[r2SCAN+U] BaCo2Si2O7 (space group C2/c): hole eff. mass (6° from [101̄]) = 5.8 m0, hole eff. mass (29° from [101]) = 11 m0
[r2SCAN] CsMgGaF6 (space group Imma): hole eff. mass (a direction) = 4.4 m0, hole mass parallel to the c-axis = 17 m0, hole effective mass along the b axis = 31 m0
[r2SCAN+U] PbWF5 (space group C2/c): hole effective mass at 5° from the normal to the bc plane = 10 m0
[r2SCAN+rVV10] monoclinic InAlSe₂ (space group C2/c): hole effective mass at 12° from the normal to the bc plane = 0.37 m0, hole effective mass along the b axis = 0.38 m0, mh at 12° to [001] = 0.68 m0
[r2SCAN+rVV10] Tl3TbBi2Se6 (space group C2/m): mh at 8° to [001] = 0.52 m0, hole effective mass at 8° from the normal to the bc plane = 0.98 m0, hole effective mass along the b axis = 1.2 m0
[r2SCAN] monoclinic KBiGeO₄ (space group P2₁/m): hole effective mass along the b axis = 2.5 m0, effective mass of holes at 2° to the a-axis = 2.7 m0, effective mass of holes at 2° to the ab-plane normal = 31 m0
[r2SCAN] orthorhombic Ga₂Al₂As₂O₉ (space group Pbam): hole effective mass along the b axis = 2.5 m0, hole eff. mass (a direction) = 6.1 m0, hole mass parallel to the c-axis = 13 m0
[r2SCAN+rVV10] monoclinic CaCe₂Br₆ (space group C2/m): hole effective mass along the b axis = 2.9 m0, effective mass of holes at 3° to the a-axis = 3.4 m0, effective mass of holes at 3° to the ab-plane normal = 17 m0
[r2SCAN] tetragonal Zn₂MnPN₄ (space group I4̄2m): hole effective mass in the ab plane = 0.49 m0, hole mass parallel to the c-axis = 1.1 m0
[r2SCAN] LiHSeO3 (space group P212121): hole eff. mass (a direction) = 3.1 m0, hole effective mass along the b axis = 4.8 m0, hole mass parallel to the c-axis = 11 m0
[r2SCAN] BeSe (space group P63/mmc): hole effective mass in the ab plane = 2.4 m0, hole mass parallel to the c-axis = 0.16 m0
[r2SCAN] tetragonal Nb₄Co₅Bi₅ (space group I4̄): hole effective mass in the ab plane = 3.2 m0, hole mass parallel to the c-axis = 1.3 m0
[r2SCAN] trigonal ZnSnWO₆ (space group P3̄1c): hole effective mass in the ab plane = 2.9 m0, hole mass parallel to the c-axis = 3.2 m0
[r2SCAN] monoclinic PmSmHo₂N₄ (space group P2/m): hole effective mass along the b axis = 0.46 m0, hole effective mass at 3° from the normal to the bc plane = 0.49 m0, mh at 3° to [001] = 0.50 m0
[r2SCAN] KCu2Sc3Se6 (space group C2/m): hole effective mass along the b axis = 0.22 m0, hole eff. mass (20° from [101̄]) = 0.83 m0, hole eff. mass (10° from [101]) = 2.2 m0
[r2SCAN] trigonal Li₄P₂S₆ (space group P3̄m1): hole effective mass in the ab plane = 0.62 m0, hole mass parallel to the c-axis = 2.0 m0
[r2SCAN+rVV10] triclinic C₁₃H₁₈N₄O₃S (space group P1̄): hole eff. mass (8° from [101]) = 3.0 m0, hole effective mass at 25° from the normal to the bc plane = 13 m0, effective mass of holes at 9° to the ac-plane normal = 24 m0
[r2SCAN] tetragonal AgCNH₂S₂ (space group I4̄2d): hole effective mass in the ab plane = 2.9 m0, hole mass parallel to the c-axis = 2.7 m0
[r2SCAN] SrBiCuS3 (space group Cmcm): hole eff. mass (a direction) = 2.4 m0, hole mass parallel to the c-axis = 2.9 m0, hole effective mass along the b axis = 3.7 m0
[r2SCAN] tetragonal NaAgCuF₆ (space group P4₂nm): hole effective mass in the ab plane = 4.7 m0, hole mass parallel to the c-axis = 17 m0
[r2SCAN+rVV10] orthorhombic Y(SeH)Se (space group Pmn2₁): hole effective mass along the b axis = 0.59 m0, hole mass parallel to the c-axis = 1.2 m0, hole eff. mass (a direction) = 1.3 m0
[r2SCAN+U] orthorhombic LuVO₃ (space group Pnma): hole mass parallel to the c-axis = 5.3 m0, hole eff. mass (a direction) = 5.3 m0, hole effective mass along the b axis = 33 m0
[r2SCAN+rVV10] Na2SeI6 (space group R-3): hole effective mass in the ab plane = 2.7 m0, hole mass parallel to the c-axis = 1.7 m0
[r2SCAN+rVV10] triclinic C₂₆H₂₂O₁₀ (space group P1̄): hole eff. mass (6° from [110]) = 3.2 m0, hole eff. mass (25° from [11̄0]) = 12 m0